Calculated properties

Formula; Space group; Case; Functional; Result
tetragonal SnGeSi4; I-4m2, tetragonal; -; PBEsol; "wavenumber of the lowest-lying optical phonon at the Brillouin zone centre (negative if imaginary) 75.76 cm^-1; Tr(κL)/3 at 300 K 34.26 W/(m K); κph(300 K) perpendicular to the c axis 39.24 W/(m K); direction-averaged lattice contribution to the thermal conductivity at 300 K with every element isotopically pure 38.32 W/(m K)"
monoclinic Ta-Cr compound Ta5Cr; C2/m, monoclinic; -2% uniaxial strain parallel to [001]; PET-OMat-S (machine-learned potential); wavenumber of the lowest-lying optical phonon at the Brillouin zone centre (negative if imaginary) 89.63 cm^-1
tetragonal Ag-Cu compound AgCu5; P4/mmm, tetragonal; +0.75% uniaxial strain parallel to [110]; EAM (force field); wavenumber of the lowest-lying optical phonon at the Brillouin zone centre (negative if imaginary) 77.19 cm^-1
rhombohedral SrZnAsI; R-3m, rhombohedral; -; HSE06+D3; wavenumber of the lowest-lying optical phonon at the Brillouin zone centre (negative if imaginary) 29.54 cm^-1